First-principles data

formula  system  functional  remark  result
amorphous HfO2 with 6.7 OH per nm²  reaction O-H* + Hf(NMe2)4 → O-Hf(NMe2)3* + HNMe2 (Hf(NMe2)4 = tetrakis(dimethylamido)hafnium) at a full inhibitor layer of butyltrihydroxysilane (bound by Si(nBu)(OH)3 + OH* → SiC4H11O3* + H2O; 4.2 per nm²), 1.19 nm² cell, gas at 10 Pa  transition-state theory on rev-vdW-DF2//r2SCAN+rVV10  not checked against measurements; from a constrained structure, not a true saddle; one patch of a glass that a learned potential made; other bonds change too; the final products' energy is unknown; the reference layer relaxed to a lower form; with estimated vibrations  log10(r_net / s⁻¹) per site at 150 °C, competing reactions neglected -70.4; log10(r_net / s⁻¹) per site at 250 °C, competing reactions neglected -58.0; log10(r_net / s⁻¹) per site at 350 °C, competing reactions neglected -49.5
hydroxylated wurtzite ZnO(0001), with 5.6 bridging OH per nm²  reaction O-[C3H9Si]* + Hf(NMe2)4 → O-Hf(NMe2)3* + [C3H9Si]NMe2 (Hf(NMe2)4 = tetrakis(dimethylamido)hafnium) at a full inhibitor layer of (dimethylamino)trimethylsilane (bound by SiMe3(NMe2) + H* → SiC3H9* + C2H7N; 2.8 per nm²), 1.44 nm² cell  HSE06-D3(BJ)//r2SCAN+rVV10  not checked against measurements; the polar slab has an unscreened field  energy change of reaction from isolated reactants to adsorbed products 1.67 eV
Cu2O(100) with 5.6×10¹⁴ cm⁻² bridging OH (copper native oxide model)  bis(ethylcyclopentadienyl)ruthenium adsorbed on a full inhibitor layer of 3-hexyne (bound by hexyne + H* → C6H11*; 2.8 per nm²), less one molecule per cell,, simulation cell cross-section 1.43 nm²  rev-vdW-DF2//r2SCAN+rVV10  not checked against measurements  energy of molecular adsorption, with negative values meaning bound -0.93 eV
OH- and H-passivated Si(100)-(2×1) with one of each on every dimer and the OH groups lined up on a single side of the row  (cyclopentadienyl)tris(dimethylamido)hafnium adsorbed, in-plane cell area 1.18 nm², pressure of the gas 10 Pa  transition-state theory on r2SCAN+rVV10  not checked against measurements  log10 of the fractional coverage of physisorbed or chemisorbed intact molecules in equilibrium with the gas at 250 °C, not counting reactions -7.9
bare Ru(0001) slab  reaction Hf(NMe2)4 → C8H23HfN4* + H* (by C-H scission; Hf(NMe2)4 = tetrakis(dimethylamido)hafnium) at a full inhibitor layer of 1,3-diisopropylimidazol-2-ylidene (bound by IiPr → C9H15N2* + ½ H2; 1.9 per nm²), in-plane cell area 1.57 nm², pressure of the gas 10 Pa  transition-state theory on optB88-vdW//r2SCAN+rVV10  not checked against measurements; with estimated vibrations  Arrhenius activation energy of the reaction from the adsorbed state at 250 °C 1.36 eV; log10 of the first-order rate constant for reaction of the adsorbed species, in s⁻¹, at 250 °C -4.5; log10 of the reactive sticking probability at 250 °C -15.6
bare W(110)  reaction [C4H9S]* + Si2Cl6 → Cl* + [C4H9S]Si(SiCl3)Cl2 at a full inhibitor layer of butanethiol (bound by BuSH → C4H9S* + ½ H2; 6.1 per nm²), less one molecule per cell,, 1.48 nm² cell  r2SCAN+rVV10  not checked against measurements; from a constrained structure, not a true saddle; the reference layer relaxed to a lower form; the top may be a constrained point on the way into the layer  energy of the transition state with respect to the separated reactants 1.19 eV
amorphous SiO2 with 4.1 OH per nm²  reaction C6H6O3P* + H* → C6H6 + HO3P* at a full inhibitor layer of phenylphosphonic acid (bound by PhPO3H2 + OH* → PC6H6O3* + H2O; 3.4 per nm²), 1.45 nm² cell  transition-state theory on ωB97M-V//r2SCAN+rVV10  r2SCAN+rVV10 missed its lab check on layers' densities and losses; one patch of a glass that a learned potential made; other bonds change too; the loss may only thin the layer; the slab has a lower form; with estimated vibrations  log10(r_net / s⁻¹) per site at 150 °C, competing reactions neglected -27.5; log10(r_net / s⁻¹) per site at 250 °C, competing reactions neglected -19.8; log10(r_net / s⁻¹) per site at 350 °C, competing reactions neglected -14.5; log10(r_net / s⁻¹) per site at 450 °C, competing reactions neglected -10.7
bare (110) face of NiAl  tricarbonyl(trimethylenemethane)ruthenium adsorbed, simulation cell cross-section 0.92 nm²  rev-vdW-DF2//r2SCAN+rVV10  not checked against measurements; the adsorbed molecule has a nearly broken bond  energy of molecular adsorption, with negative values meaning bound -1.21 eV
bare TiN(100)  reaction Ru(EtCp)2 → C14H17Ru* + H* (by C-H scission, on the surface's metal atoms; Ru(EtCp)2 = bis(ethylcyclopentadienyl)ruthenium) at a full inhibitor layer of diethyl disulfide (bound by Et2S2 → 2 C2H5S*; 2.8 per nm²), less one molecule per cell,, 1.78 nm² cell  rev-vdW-DF2//r2SCAN+rVV10  not checked against measurements  energy of the transition state with respect to the separated reactants 1.49 eV; E_a from the adsorbed state 2.18 eV; E_TS(inhibited) − E_TS(uninhibited), each at its best site 1.00 eV
Si0.5Ge0.5(100), with OH on each dimer's Si and H on its Ge, on alternate sides of the row  HfCl4 adsorbed, 1.22 nm² cell  optB88-vdW//r2SCAN+rVV10  not checked against measurements; one random arrangement of the alloy  energy of molecular adsorption, with negative values meaning bound -1.22 eV
bare Co(0001) slab  reaction [C2H5O]* + HfCl4 → Cl* + [C2H5O]HfCl3 at a full inhibitor layer of ethanol (bound by EtOH → C2H5O* + ½ H2; 5.4 per nm²), less one molecule per cell,, in-plane cell area 1.47 nm², pressure of the gas 10 Pa  transition-state theory on optB88-vdW//r2SCAN+rVV10  not checked against measurements; other bonds change too; the reference layer relaxed to a lower form; with estimated vibrations  lg(k_des/s⁻¹) for gaseous product desorption, T = 250 °C 10.8
amorphous Al2O3 with 7.2 OH per nm²  reaction MoF6 → MoF5* + F* at a full inhibitor layer of bis(dimethylamino)dimethylsilane (bound by SiMe2(NMe2)2 + H* → SiC4H12N* + C2H7N; 1.8 per nm²), 1.11 nm² cell  rev-vdW-DF2//r2SCAN+rVV10  not checked against measurements; from a constrained structure, not a true saddle; one patch of a glass that a learned potential made; other bonds change too; the slab has a lower form; the top may be a constrained point on the way into the layer  E_TS(inhibited) − E_TS(uninhibited), each at its best site 0.28 eV